According to HSE06 hybrid DFT, monoclinic Y5InN6 [#10] has an average distance d_avg from Y to the 6 nearest atoms of 2.421 Å. According to r2SCAN meta-GGA, La2YLuPSbBi2 [Pm] has an average distance d_avg from Y to the 6 nearest atoms of 3.176 Å and an average distance d_avg from Lu to the 6 nearest atoms of 3.118 Å.